Computed values

ordered Hf0.5Ti0.5Si (space group Cmmm) | vdW-DF-cx | density of states within about 0.2 eV of the Fermi level 0.498 states/eV per atom
Mg2CdSn2S5 (space group I4/mmm) | PBE | density of states within about 0.2 eV of the Fermi level 0.148 states/eV per atom